Calculated properties

CdZrCSe in P3m1 (+2% uniaxial strain along [0001], other dimensions held) was studied in PBE+D2, where its ΔE vs. the undeformed cell equals 1.756 meV atom⁻¹ and its uniaxial tensile stress (negative in compression) equals 1.218 GPa.
Within PBE+D3, Sb2STe2 in R3m is found to have a CBM effective mass of 0.52 m0.
Within PBE, ordered Mg0.75Zn0.25O in Cmmm ((001)-plane biaxial strain: +2.4%, cell clamped out of plane) is found to have a lowest ω_opt(Γ) (< 0 if imaginary) of 126.6 cm⁻¹ and a mean high-frequency relative permittivity of 3.781.
Within r2SCAN, Sr3ZrRuO7 in I4mm is found to have a density of electronic states g(E) within roughly 0.4 eV on either side of the Fermi level of 0.185 states/eV per atom, a spin polarization around the Fermi energy of -80.28 % and a largest atomic spin magnetic moment of 1.593 μ_B.